Simulation summary

Crystal, Symmetry, Case, Functional, Remark, Result
ZnNiGeO4, "P4122, no. 91", temperature: 300, "Boltzmann equation in PET-OMat, on a structure that the potential relaxed and DFT didn't", without scattering by spins, BTE-calculated LTC along the b axis at 300 K using a machine-learning force field (MLFF) 15.93 W/(m K); MLIP-based BTE lattice thermal conductivity along c at 300 K 17.57 W/(m K)
Sc4Ga2O, "Fd-3m, no. 227", temperature: 300, "Boltzmann equation in PET-OMat, on a structure that the potential relaxed and DFT didn't", "without scattering by electrons or spins; metallic, and in good metals electrons carry most of the heat; the lattice part leaves out scattering by electrons, so may be too high", BTE-calculated LTC along the b axis at 300 K using a machine-learning force field (MLFF) 1.44 W/(m K); MLIP-based BTE lattice thermal conductivity along c at 300 K 1.44 W/(m K)
Nb3N2, "R-3c, no. 167", temperature: 300, "Boltzmann equation in PET-MAD, on a structure that the potential relaxed and DFT didn't", "without scattering by electrons; metallic, and in good metals electrons carry most of the heat; the lattice part leaves out scattering by electrons, so may be too high", BTE-calculated LTC along the b axis at 300 K using a machine-learning force field (MLFF) 40.51 W/(m K); MLIP-based BTE lattice thermal conductivity along c at 300 K 45.18 W/(m K)
MnTaO4, "P-1, no. 2", "temperature: 300, grain: 20", "Boltzmann equation in PET-OMat, on a structure that the potential relaxed and DFT didn't", without scattering by spins, "BTE-calculated LTC along the b axis at 300 K using a machine-learning force field (MLFF) 8.80 W/(m K); MLIP-based BTE lattice thermal conductivity along c at 300 K 5.31 W/(m K); orientationally averaged lattice thermal conductivity κ_lat with grain-boundary scattering (d = 20 nm, T = 300 K, ML potential, BTE) 3.16 W/(m K)"
Cu2CoSiO5, "C2/c, no. 15", "temperature: 300, grain: 50", "Boltzmann equation in PET-OMat, on a structure that the potential relaxed and DFT didn't", without scattering by spins, "BTE-calculated LTC along the b axis at 300 K using a machine-learning force field (MLFF) 0.86 W/(m K); MLIP-based BTE lattice thermal conductivity along c at 300 K 1.88 W/(m K); orientationally averaged lattice thermal conductivity κ_lat with grain-boundary scattering (d = 50 nm, T = 300 K, ML potential, BTE) 1.15 W/(m K)"
Cu2NiTeO6, "Ibca, no. 73", temperature: 300, "Boltzmann equation in PET-OMat, on a structure that the potential relaxed and DFT didn't", without scattering by spins, BTE-calculated LTC along the b axis at 300 K using a machine-learning force field (MLFF) 2.11 W/(m K); MLIP-based BTE lattice thermal conductivity along c at 300 K 1.78 W/(m K)
Mg4VO5, "C2/m, no. 12", temperature: 300, "Boltzmann equation in PET-OMat, on a structure that the potential relaxed and DFT didn't", without scattering by spins, BTE-calculated LTC along the b axis at 300 K using a machine-learning force field (MLFF) 25.17 W/(m K); MLIP-based BTE lattice thermal conductivity along c at 300 K 18.04 W/(m K)
GdSbTe3, "R3m, no. 160", temperature: 300, "Boltzmann equation in PET-OMat, on a structure that the potential relaxed and DFT didn't", without scattering by spins, BTE-calculated LTC along the b axis at 300 K using a machine-learning force field (MLFF) 2.60 W/(m K); MLIP-based BTE lattice thermal conductivity along c at 300 K 0.53 W/(m K)
AgCdInPo3, "Cm, no. 8", temperature: 300, "Boltzmann equation in PET-MAD, on a structure that the potential relaxed and DFT didn't", "without scattering by electrons; metallic, and in good metals electrons carry most of the heat; the lattice part leaves out scattering by electrons, so may be too high", BTE-calculated LTC along the b axis at 300 K using a machine-learning force field (MLFF) 1.80 W/(m K); MLIP-based BTE lattice thermal conductivity along c at 300 K 1.74 W/(m K)
tetragonal Sr2NiWO6, -, temperature: 300, "Boltzmann equation in PET-OMat, on a structure that the potential relaxed and DFT didn't", without scattering by spins, BTE-calculated LTC along the b axis at 300 K using a machine-learning force field (MLFF) 1.70 W/(m K); MLIP-based BTE lattice thermal conductivity along c at 300 K 2.43 W/(m K)
Rb2Mn3Te4, "Ibam, no. 72", temperature: 300, "Boltzmann equation in PET-OMat, on a structure that the potential relaxed and DFT didn't", without scattering by spins, BTE-calculated LTC along the b axis at 300 K using a machine-learning force field (MLFF) 0.58 W/(m K); MLIP-based BTE lattice thermal conductivity along c at 300 K 0.28 W/(m K)
CaLa2CoO6, "P21/c, no. 14", temperature: 300, "Boltzmann equation in PET-OMat, on a structure that the potential relaxed and DFT didn't", without scattering by spins, BTE-calculated LTC along the b axis at 300 K using a machine-learning force field (MLFF) 2.51 W/(m K); MLIP-based BTE lattice thermal conductivity along c at 300 K 2.53 W/(m K)
La5B2N6, "C2/m, no. 12", temperature: 300, "Boltzmann equation in PET-MAD, on a structure that the potential relaxed and DFT didn't", "without scattering by electrons; metallic, and in good metals electrons carry most of the heat; the lattice part leaves out scattering by electrons, so may be too high", BTE-calculated LTC along the b axis at 300 K using a machine-learning force field (MLFF) 6.10 W/(m K); MLIP-based BTE lattice thermal conductivity along c at 300 K 5.51 W/(m K)
EuGd2Te4, "P2/m, no. 10", temperature: 300, "Boltzmann equation in PET-OMat, on a structure that the potential relaxed and DFT didn't", without scattering by electrons or spins, BTE-calculated LTC along the b axis at 300 K using a machine-learning force field (MLFF) 2.83 W/(m K); MLIP-based BTE lattice thermal conductivity along c at 300 K 2.06 W/(m K)
Ac6NpO12, "R-3, no. 148", "temperature: 300, grain: 50", "Boltzmann equation in PET-OMat, on a structure that the potential relaxed and DFT didn't", without scattering by spins, "BTE-calculated LTC along the b axis at 300 K using a machine-learning force field (MLFF) 3.15 W/(m K); MLIP-based BTE lattice thermal conductivity along c at 300 K 3.73 W/(m K); orientationally averaged lattice thermal conductivity κ_lat with grain-boundary scattering (d = 50 nm, T = 300 K, ML potential, BTE) 2.01 W/(m K)"
Pb2PtO6, Pnnm, temperature: 300, "Boltzmann equation in PET-MAD, on a structure that the potential relaxed and DFT didn't", without scattering by electrons, BTE-calculated LTC along the b axis at 300 K using a machine-learning force field (MLFF) 5.42 W/(m K); MLIP-based BTE lattice thermal conductivity along c at 300 K 2.87 W/(m K)